Crystal  Case  Method  Remark  Lower limit of log10 of the uptake-rate ratio Cu(111)/SiO₂ at 150 °C  Upper estimate of log10 of the uptake rate on Cu(111) relative to SiO₂ at 150 °C
clean Cu(111) surface versus an a-SiO₂ surface with 4.1 OH groups per nm²  initial uptake of trimethylaluminium after the inhibitor acetic acid (100 Pa; a full layer wherever it stays), precursor pressure at the surface 10 Pa  transition-state theory on optB88-vdW//r²SCAN+rVV10 (no better than guessing on published processes)  r2SCAN+rVV10 missed its lab check on sticking probabilities; first steps on ideal surfaces, not a film's selectivity; one patch of a glass that a learned potential made; the limits are for a further step that takes 1 s or no time; the slab has a lower form; this approach missed its lab check on selectivity; uptake on Cu(111) is rough; uptake on SiO2 may be too low  -4.7  -1.3